Calculated properties

At the r²SCAN with HSE06 band edges level, the TiSi2/6H-SiC(0001) metal-semiconductor junction (remark: this method failed its lab check) shows an n-type Schottky barrier height of 1.03 eV and a p-type Schottky barrier height of 1.88 eV.
According to r²SCAN with HSE06 band edges, the YNi/α-Ga2O3(11-20) metal-semiconductor junction (remark: this method failed its lab check) has an n-type Schottky barrier height of 0.03 eV and a p-type Schottky barrier height of 4.59 eV.
At the r²SCAN+rVV10 with HSE06 band edges level, Pd(111) on top of MgF2(100) (rutile structure) shows an n-type Schottky barrier height of 3.19 eV.
According to r²SCAN+rVV10 with HSE06 band edges, Ta2B(101) [I4/mcm] deposited on CsHgF3(100) [Pm-3m] (remark: this method failed a lab check: a barrier's change between two metals on one substrate) has an n-type Schottky barrier height of -0.26 eV and a p-type Schottky barrier height of 2.59 eV.
At the HSE06 level, Zn in place of Ga at the interface of Pd(001) on GaN(0001) (1.42×10¹⁴ per cm²) (remark: the cell has a built-in field; a lone dopant may differ; an idealized interface; the same calculation in r2SCAN failed its lab check on Si and Ge) shows an electron Schottky barrier height of 1.93 eV and a Schottky barrier height for holes of 1.26 eV.
At the r²SCAN with HSE06 band edges level, the Fe/GaP(110) metal-semiconductor junction (remark: this method failed a lab check: a barrier's change between two contacts on one III–V crystal; this method failed a lab check: a barrier's change between two nitrides or other such compounds on Si or Ge) shows an n-type Schottky barrier height of 1.09 eV and a p-type Schottky barrier height of 1.14 eV.
According to r²SCAN+rVV10 with HSE06 band edges, IrO2(100) [P42/mnm] deposited on SrN2O6(110) [Pa-3] (remark: this method failed a lab check: a barrier's change between two metals on one substrate) has an n-type Schottky barrier height of 1.64 eV and a p-type Schottky barrier height of 4.14 eV.
At the r²SCAN+rVV10 with HSE06 band edges level, TiAl(101) on top of ZrO2(101) (tetragonal zirconia structure) shows an n-type Schottky barrier height of 1.33 eV.
At the r²SCAN+rVV10 with HSE06 band edges level, Rh(110) [Fm-3m] deposited on SiC(110) [F-43m] (remark: this method failed a lab check: a barrier's change between two metals on one substrate) shows an n-type Schottky barrier height of 0.94 eV and a p-type Schottky barrier height of 1.29 eV.
According to r²SCAN+rVV10 with HSE06 band edges, P63/mmc Ta2AlC(0001) on R-3m Sr3V2O8(0001) (remark: this method failed a lab check: a barrier's change between two metals on one substrate) has an n-type Schottky barrier height of 0.43 eV and a p-type Schottky barrier height of 4.80 eV.
According to r²SCAN with hybrid band edges, a-Dy0.9Hf0.1O1.55 on top of GaP (remark: a learned potential made the glass; this method failed its lab check; 4f levels left out) has a conduction-band offset ΔEc (barrier for electrons) of 1.141 eV and a valence-band offset ΔEv (barrier for holes) of 2.152 eV.
At the r²SCAN+rVV10 with HSE06 band edges level, Ca(111) on top of C(111) (diamond structure) shows an n-type Schottky barrier height of 3.59 eV.